Relaxed structures from a DFT study of Pd on Si's site at the 90° Shockley partial in Si (Fd-3m)

They can include metastable forms and reference structures, such as a clean host or a free molecule. Learned potentials proposed many of the starting structures, and made any amorphous part.

The defect in the dipole's cell (PdSi575), relaxed in r2SCAN:
576
Lattice="18.8602 -18.9094 0.0129 21.0645 18.9094 -0.0214 0 0 15.3992" pbc="T T T"
Si 19.636 -16.154 0.028
Si 21.825 -15.351 0.026
Si 15.048 -13.028 0.024
Si 21.734 -12.995 0.018
Si 17.275 -12.225 0.023
Si 23.919 -12.165 0.014
Si 10.55 -9.872 0.021
Si 17.253 -9.853 0.016
Si 23.895 -9.824 0.008
Si 19.48 -9.062 0.013
Si 19.516 -6.698 0.011
Si 8.261 -5.885 0.014
Si 15.071 -5.898 0.007
Si 21.745 -5.905 0.005
Si 28.331 -5.945 0.01
Si 28.362 -3.609 0.001
Si 8.186 -3.511 0.004
Si 15.17 -3.531 0.005
Si 21.854 -3.544 0.004
Si 34.762 -3.534 0.038
Si 3.679 -2.758 0.028
Si 17.443 -2.755 0.003
Si 17.743 -0.405 0.011
Si 36.598 -0.432 0.039
Si 1.077 0.394 0.044
Si 33.96 2.656 0.04
Si 7.341 2.792 0.005
Si 20.261 2.751 0.003
Si 13.745 2.898 0.017
Si 29.338 3.424 0.034
Si 22.512 3.543 0.001
Si 36.192 3.502 0.019
Si 15.954 3.61 0.006
Si 29.364 5.823 0.018
Si 16.015 5.947 0.009
Si 22.618 5.902 0.002
Si 31.612 6.634 0.007
Si 18.224 6.72 0.003
Si 24.863 6.677 0.004
Si 24.893 9.044 0.004
Si 11.644 9.073 -0.011
Si 18.244 9.069 0.008
Si 13.848 9.843 0.027
Si 27.129 9.826 0.016
Si 20.455 9.852 0.001
Si 20.421 12.207 0.003
Si 27.104 12.202 0.006
Si 15.995 13.009 0.022
Si 22.631 12.994 0.001
Si 22.536 15.352 0.004
Si 18.094 16.134 0.013
Si 30.562 -2.867 0.097
Si 3.346 -0.4 0.089
Si 7.631 0.429 0.077
Si 13.82 12.181 0.058
Si 13.35 0.615 0.263
Si 31.153 -0.638 0.426
Si 11.137 0.619 1.257
Si 11.721 -3.426 1.808
Pd 33.092 -0.415 1.84
Si 10.579 2.87 1.761
Si 18.417 -12.997 1.945
Si 25.028 -12.953 1.924
Si 13.896 -12.263 1.949
Si 20.625 -12.202 1.94
Si 13.895 -9.868 1.935
Si 20.595 -9.845 1.934
Si 27.196 -9.805 1.905
Si 16.132 -9.067 1.943
Si 29.417 -9.069 1.924
Si 9.432 -9.046 1.946
Si 22.804 -9.043 1.934
Si 16.168 -6.689 1.943
Si 22.835 -6.691 1.929
Si 29.419 -6.74 1.927
Si 9.436 -6.64 1.934
Si 18.414 -5.908 1.937
Si 25.053 -5.909 1.919
Si 11.688 -5.826 1.872
Si 25.149 -3.555 1.917
Si 18.521 -3.543 1.938
Si 20.772 -2.751 1.925
Si 27.373 -2.793 1.94
Si 14.058 -2.701 1.908
Si 21.055 -0.399 1.907
Si 27.697 -0.444 1.852
Si 23.33 0.388 1.851
Si 37.692 0.386 1.938
Si 23.625 2.739 1.911
Si 4.077 2.762 1.94
Si 16.967 2.759 1.935
Si 25.919 3.487 1.905
Si 6.229 3.612 1.908
Si 19.193 3.551 1.93
Si 12.713 3.734 1.921
Si 32.723 5.798 1.936
Si 19.296 5.908 1.928
Si 25.99 5.864 1.916
Si 12.735 6.043 1.929
Si 14.949 6.748 1.933
Si 21.522 6.699 1.926
Si 8.348 6.778 1.862
Si 28.268 9.025 1.938
Si 14.952 9.077 1.944
Si 21.555 9.059 1.928
Si 23.781 9.845 1.927
Si 17.148 9.865 1.93
Si 17.111 12.214 1.932
Si 23.756 12.21 1.929
Si 19.311 12.99 1.93
Si 25.98 13.008 1.93
Si 19.212 15.338 1.932
Si 21.398 16.141 1.927
Si 21.071 18.498 1.932
Si 16.315 -16.163 1.954
Si 18.517 -15.354 1.953
Si 31.614 -5.942 2.014
Si 4.834 -3.535 1.956
Si 7.058 -2.706 1.961
Si 33.733 -2.688 1.992
Si 14.531 -0.372 2.009
Si 4.478 0.414 2.008
Si 16.749 0.404 1.958
Si 30.407 2.637 2.014
Si 32.738 3.383 1.96
Si 28.253 6.624 1.956
Si 31.578 -3.586 2.069
Si 6.792 -0.339 2.111
Si 29.953 0.299 2.262
Si 11.235 -0.341 3.465
Si 34.387 0.232 3.739
Si 26.56 0.363 3.734
Si 9.469 3.687 3.696
Si 26.089 -9.069 3.836
Si 26.094 -6.743 3.844
Si 12.793 -6.635 3.828
Si 21.853 -3.548 3.845
Si 24.082 -2.758 3.837
Si 10.66 -2.648 3.756
Si 24.327 -0.406 3.8
Si 33.995 2.622 3.839
Si 13.686 2.786 3.827
Si 20.273 2.751 3.85
Si 22.525 3.54 3.837
Si 22.629 5.904 3.843
Si 9.452 6.012 3.764
Si 24.877 6.681 3.838
Si 11.644 6.781 3.85
Si 18.234 9.05 3.85
Si 24.911 9.058 3.845
Si 27.147 12.251 3.85
Si 19.644 -16.15 3.878
Si 21.83 -15.344 3.875
Si 15.059 -13.033 3.868
Si 21.732 -12.994 3.865
Si 17.283 -12.226 3.868
Si 23.925 -12.195 3.858
Si 10.547 -9.874 3.869
Si 17.26 -9.857 3.863
Si 23.89 -9.852 3.854
Si 19.485 -9.065 3.86
Si 12.776 -9.036 3.851
Si 19.521 -6.703 3.856
Si 28.308 -6.04 3.85
Si 15.054 -5.872 3.865
Si 21.746 -5.905 3.852
Si 8.323 -5.805 3.867
Si 28.327 -3.736 3.858
Si 34.812 -3.562 3.881
Si 15.128 -3.494 3.869
Si 8.311 -3.389 3.858
Si 3.656 -2.766 3.871
Si 17.422 -2.742 3.863
Si 3.331 -0.405 3.877
Si 17.725 -0.392 3.917
Si 36.662 -0.424 3.873
Si 1.095 0.4 3.858
Si 13.432 0.427 3.901
Si 19.997 0.399 3.863
Si 26.996 2.695 3.861
Si 7.296 2.895 3.86
Si 36.205 3.502 3.851
Si 15.902 3.559 3.855
Si 29.359 5.811 3.909
Si 15.992 5.912 3.856
Si 31.608 6.631 3.862
Si 18.206 6.698 3.85
Si 11.641 9.103 3.855
Si 13.856 9.837 3.871
Si 20.446 9.84 3.853
Si 27.151 9.858 3.854
Si 13.842 12.167 3.9
Si 20.414 12.195 3.855
Si 16.017 12.991 3.86
Si 22.621 12.985 3.852
Si 22.521 15.342 3.852
Si 18.131 16.136 3.869
Si 30.458 -2.874 4.021
Si 29.333 3.408 3.961
Si 7.704 0.604 4.127
Si 29.946 -0.622 4.506
Si 9.907 0.608 5.128
Si 27.719 -0.604 5.499
Si 10.446 2.853 5.629
Si 11.71 -3.435 5.741
Si 23.315 0.402 5.746
Si 8.356 6.75 5.714
Si 16.309 -16.16 5.805
Si 18.513 -15.356 5.804
Si 18.416 -12.998 5.797
Si 25.023 -12.944 5.797
Si 13.94 -12.215 5.789
Si 20.624 -12.207 5.792
Si 20.589 -9.851 5.787
Si 13.915 -9.837 5.774
Si 27.195 -9.827 5.757
Si 16.15 -9.052 5.784
Si 22.797 -9.057 5.778
Si 29.401 -9.062 5.792
Si 9.429 -9.048 5.793
Si 16.181 -6.683 5.779
Si 22.819 -6.711 5.778
Si 29.401 -6.74 5.797
Si 9.433 -6.647 5.79
Si 31.605 -5.994 5.84
Si 18.425 -5.906 5.779
Si 25.031 -5.938 5.769
Si 11.681 -5.833 5.766
Si 4.819 -3.551 5.787
Si 25.094 -3.602 5.769
Si 18.534 -3.546 5.775
Si 27.303 -2.885 5.757
Si 33.721 -2.788 5.812
Si 7.028 -2.709 5.776
Si 14.018 -2.695 5.818
Si 20.784 -2.749 5.771
Si 21.072 -0.399 5.776
Si 33.472 -0.423 5.757
Si 4.317 0.407 5.83
Si 16.591 0.409 5.841
Si 37.758 0.399 5.773
Si 4.078 2.772 5.789
Si 16.955 2.753 5.781
Si 23.603 2.753 5.77
Si 19.189 3.544 5.771
Si 25.878 3.524 5.765
Si 32.869 3.482 5.782
Si 6.235 3.63 5.804
Si 12.659 3.588 5.753
Si 12.703 5.934 5.76
Si 19.294 5.904 5.774
Si 25.973 5.891 5.772
Si 32.788 5.863 5.775
Si 14.915 6.705 5.78
Si 21.523 6.689 5.77
Si 28.23 6.659 5.801
Si 14.936 9.047 5.793
Si 21.555 9.049 5.775
Si 28.258 9.046 5.785
Si 17.141 9.832 5.774
Si 23.781 9.833 5.773
Si 17.119 12.178 5.773
Si 23.752 12.198 5.773
Si 19.313 12.982 5.784
Si 25.972 12.993 5.774
Si 19.229 15.334 5.791
Si 21.414 16.144 5.785
Si 21.142 18.509 5.784
Si 31.592 -3.672 5.887
Si 6.527 -0.374 5.886
Si 14.268 -0.333 5.946
Si 30.64 2.67 5.877
Si 31.27 0.367 6.149
Si 9.811 -0.373 7.314
Si 26.765 0.334 7.505
Si 10.408 -2.681 7.6
Si 24.448 -0.409 7.621
Si 34.535 0.371 7.649
Si 9.463 3.675 7.589
Si 9.44 5.998 7.641
Si 19.646 -16.15 7.731
Si 21.831 -15.347 7.727
Si 15.073 -12.999 7.722
Si 21.739 -12.99 7.718
Si 17.294 -12.203 7.722
Si 23.923 -12.161 7.714
Si 10.55 -9.871 7.716
Si 17.263 -9.838 7.715
Si 23.899 -9.819 7.707
Si 12.785 -9.056 7.7
Si 19.488 -9.052 7.712
Si 26.106 -9.037 7.682
Si 12.815 -6.669 7.677
Si 19.519 -6.691 7.71
Si 26.127 -6.698 7.694
Si 8.259 -5.884 7.714
Si 15.071 -5.897 7.706
Si 21.747 -5.901 7.704
Si 28.339 -5.931 7.715
Si 28.385 -3.586 7.717
Si 34.815 -3.638 7.705
Si 8.185 -3.51 7.704
Si 15.169 -3.53 7.703
Si 21.851 -3.541 7.702
Si 3.685 -2.759 7.731
Si 17.443 -2.754 7.7
Si 24.085 -2.751 7.689
Si 17.743 -0.404 7.707
Si 36.741 -0.415 7.702
Si 19.983 0.402 7.683
Si 27.023 2.693 7.654
Si 34.021 2.701 7.725
Si 7.338 2.79 7.705
Si 20.259 2.753 7.701
Si 13.745 2.897 7.715
Si 29.332 3.43 7.728
Si 22.51 3.544 7.696
Si 36.228 3.547 7.716
Si 15.954 3.609 7.703
Si 29.361 5.827 7.713
Si 16.015 5.945 7.705
Si 22.616 5.903 7.7
Si 31.611 6.635 7.696
Si 11.645 6.74 7.681
Si 18.225 6.718 7.7
Si 24.861 6.677 7.7
Si 24.891 9.044 7.703
Si 11.643 9.062 7.687
Si 18.246 9.066 7.704
Si 13.849 9.826 7.722
Si 20.458 9.846 7.703
Si 27.127 9.828 7.712
Si 20.426 12.2 7.708
Si 27.102 12.204 7.704
Si 16.023 12.94 7.699
Si 22.634 12.992 7.703
Si 22.543 15.349 7.708
Si 18.111 16.13 7.707
Si 30.599 -2.856 7.84
Si 3.366 -0.399 7.8
Si 1.112 0.4 7.762
Si 7.625 0.426 7.779
Si 13.829 12.157 7.752
Si 13.351 0.614 7.962
Si 31.141 -0.612 8.328
Si 11.136 0.616 8.956
Si 33.331 -0.61 9.369
Si 11.721 -3.425 9.508
Si 27.591 -0.426 9.545
Si 23.316 0.392 9.549
Si 10.579 2.868 9.461
Si 18.423 -12.99 9.645
Si 25.022 -12.961 9.625
Si 13.896 -12.258 9.643
Si 20.629 -12.199 9.641
Si 13.893 -9.865 9.633
Si 20.597 -9.842 9.634
Si 27.185 -9.821 9.604
Si 16.132 -9.064 9.642
Si 29.403 -9.098 9.621
Si 9.433 -9.046 9.644
Si 22.804 -9.042 9.633
Si 29.399 -6.779 9.624
Si 16.167 -6.687 9.642
Si 22.832 -6.692 9.628
Si 9.437 -6.64 9.633
Si 18.413 -5.907 9.636
Si 25.047 -5.91 9.618
Si 11.688 -5.826 9.572
Si 25.137 -3.558 9.616
Si 18.517 -3.542 9.637
Si 33.747 -2.896 9.639
Si 27.352 -2.785 9.64
Si 14.059 -2.7 9.608
Si 20.767 -2.75 9.623
Si 21.045 -0.397 9.605
Si 37.724 0.402 9.646
Si 23.618 2.741 9.609
Si 4.074 2.759 9.644
Si 16.968 2.761 9.634
Si 32.729 3.386 9.631
Si 25.91 3.491 9.602
Si 6.225 3.606 9.61
Si 19.193 3.554 9.63
Si 12.713 3.731 9.621
Si 32.718 5.799 9.622
Si 19.294 5.912 9.63
Si 25.987 5.868 9.614
Si 12.735 6.038 9.629
Si 28.247 6.633 9.649
Si 14.95 6.739 9.632
Si 21.522 6.697 9.627
Si 8.34 6.766 9.562
Si 28.266 9.031 9.634
Si 14.955 9.066 9.642
Si 21.554 9.056 9.632
Si 23.78 9.844 9.629
Si 17.153 9.85 9.634
Si 17.119 12.191 9.637
Si 23.755 12.209 9.633
Si 19.311 12.986 9.632
Si 25.979 13.006 9.633
Si 19.214 15.336 9.631
Si 21.399 16.141 9.629
Si 21.09 18.5 9.645
Si 16.325 -16.148 9.655
Si 18.525 -15.346 9.655
Si 31.592 -6.017 9.712
Si 4.834 -3.536 9.66
Si 7.058 -2.707 9.665
Si 14.533 -0.371 9.708
Si 4.477 0.412 9.725
Si 16.752 0.405 9.657
Si 30.377 2.647 9.712
Si 31.575 -3.695 9.77
Si 6.791 -0.341 9.819
Si 29.784 0.34 9.954
Si 11.236 -0.341 11.165
Si 34.263 0.341 11.354
Si 26.505 0.371 11.448
Si 9.469 3.683 11.397
Si 26.086 -9.073 11.536
Si 26.088 -6.746 11.543
Si 12.793 -6.635 11.528
Si 28.302 -6.046 11.543
Si 28.324 -3.74 11.544
Si 21.845 -3.55 11.544
Si 24.069 -2.759 11.535
Si 10.661 -2.649 11.457
Si 24.29 -0.404 11.509
Si 36.561 -0.419 11.501
Si 33.982 2.701 11.528
Si 13.687 2.786 11.528
Si 22.525 3.539 11.54
Si 36.205 3.528 11.546
Si 22.629 5.903 11.546
Si 9.45 6.007 11.463
Si 24.877 6.681 11.541
Si 11.642 6.773 11.55
Si 24.911 9.057 11.547
Si 18.103 16.144 11.549
Si 19.639 -16.151 11.583
Si 21.827 -15.347 11.579
Si 15.062 -13.015 11.565
Si 21.729 -12.996 11.567
Si 17.285 -12.217 11.567
Si 23.922 -12.197 11.559
Si 10.548 -9.876 11.567
Si 17.261 -9.852 11.562
Si 23.886 -9.854 11.555
Si 19.486 -9.063 11.559
Si 12.776 -9.036 11.551
Si 19.519 -6.702 11.555
Si 15.055 -5.872 11.565
Si 21.743 -5.905 11.552
Si 8.324 -5.807 11.568
Si 34.81 -3.607 11.593
Si 15.129 -3.493 11.57
Si 8.313 -3.391 11.56
Si 3.652 -2.767 11.577
Si 17.423 -2.742 11.564
Si 3.318 -0.408 11.594
Si 17.727 -0.391 11.619
Si 1.075 0.397 11.585
Si 13.434 0.427 11.601
Si 20 0.399 11.568
Si 26.977 2.699 11.561
Si 20.273 2.752 11.551
Si 7.296 2.892 11.561
Si 29.306 3.436 11.648
Si 15.903 3.559 11.556
Si 29.349 5.829 11.602
Si 15.992 5.912 11.56
Si 31.606 6.628 11.558
Si 18.205 6.701 11.558
Si 11.638 9.092 11.554
Si 18.231 9.055 11.563
Si 13.856 9.813 11.573
Si 20.444 9.841 11.557
Si 27.151 9.857 11.555
Si 13.842 12.133 11.6
Si 20.409 12.196 11.56
Si 27.148 12.25 11.551
Si 16.016 12.962 11.568
Si 22.617 12.986 11.556
Si 22.514 15.343 11.557
Si 30.46 -2.883 11.694
Si 7.707 0.603 11.831
Si 29.874 -0.632 12.129
Si 9.911 0.609 12.828
Si 27.69 -0.622 13.186
Si 10.448 2.854 13.33
Si 11.712 -3.436 13.442
Si 27.286 -2.902 13.444
Si 33.374 -0.411 13.352
Si 8.355 6.747 13.413
Si 16.281 -16.166 13.502
Si 18.494 -15.367 13.504
Si 18.404 -13.007 13.497
Si 25.021 -12.946 13.497
Si 13.935 -12.217 13.49
Si 20.614 -12.214 13.493
Si 20.583 -9.858 13.487
Si 13.913 -9.838 13.475
Si 27.192 -9.83 13.456
Si 9.431 -9.052 13.493
Si 16.148 -9.053 13.485
Si 22.791 -9.064 13.479
Si 29.398 -9.067 13.488
Si 16.18 -6.684 13.48
Si 22.813 -6.717 13.478
Si 29.394 -6.746 13.49
Si 9.435 -6.65 13.49
Si 31.6 -6.009 13.527
Si 18.425 -5.907 13.48
Si 25.023 -5.947 13.468
Si 11.682 -5.834 13.466
Si 4.819 -3.553 13.488
Si 25.08 -3.611 13.463
Si 18.533 -3.547 13.477
Si 20.784 -2.75 13.474
Si 33.686 -2.77 13.482
Si 7.028 -2.71 13.476
Si 14.019 -2.695 13.519
Si 21.071 -0.4 13.486
Si 4.319 0.407 13.533
Si 16.592 0.409 13.543
Si 23.314 0.401 13.466
Si 37.615 0.378 13.469
Si 30.609 2.701 13.545
Si 4.078 2.771 13.49
Si 16.955 2.753 13.483
Si 23.603 2.752 13.475
Si 19.19 3.543 13.474
Si 25.877 3.523 13.474
Si 32.844 3.491 13.489
Si 6.235 3.629 13.504
Si 12.66 3.589 13.455
Si 12.704 5.935 13.462
Si 19.294 5.904 13.477
Si 25.974 5.89 13.476
Si 32.781 5.869 13.481
Si 14.915 6.705 13.485
Si 21.524 6.689 13.472
Si 28.229 6.661 13.506
Si 14.934 9.047 13.501
Si 21.555 9.049 13.476
Si 28.259 9.047 13.488
Si 17.134 9.847 13.491
Si 23.781 9.833 13.474
Si 17.102 12.199 13.501
Si 23.751 12.198 13.474
Si 19.299 12.994 13.482
Si 25.973 12.992 13.475
Si 19.204 15.349 13.482
Si 21.393 16.148 13.485
Si 21.053 18.504 13.485
Si 31.576 -3.692 13.565
Si 6.528 -0.375 13.589
Si 14.268 -0.333 13.647
Si 31.181 0.395 13.718
Si 9.816 -0.373 15.013
Si 26.809 0.32 15.222
Si 10.409 -2.682 15.299
Si 24.474 -0.413 15.332
Si 9.465 3.679 15.289
Si 9.443 6.003 15.341
Si 12.785 -9.058 15.402
Si 26.102 -9.044 15.382
Si 12.815 -6.671 15.378
Si 26.121 -6.708 15.393
Si 24.091 -2.754 15.391
Si 34.313 0.27 15.364
Si 19.982 0.4 15.39
Si 27.032 2.685 15.357
Si 11.647 6.748 15.382
